- one W adatom on strained Au(111) (εxx = εyy = +3%): RPBE (remark: not checked against measurements; a lower site may have been missed; the adatom is metastable, as it's lower once it enters or rearranges the surface) hopping diffusion barrier in the easiest direction 0.184 eV, barrier for exchange with a surface atom 0.004 eV
- single V atom adsorbed on bare Si(100) in the p(2×2) asymmetric-dimer reconstruction: rev-vdW-DF2 (remark: the same calculation in r2SCAN+rVV10 missed its lab check on barriers; the adatom is metastable, as it's lower once it enters or rearranges the surface; it lies within the top layers, so is no ordinary adatom; assumes that the spin changes freely along the path; functionals disagree on its spin) hopping diffusion barrier in the easiest direction 1.404 eV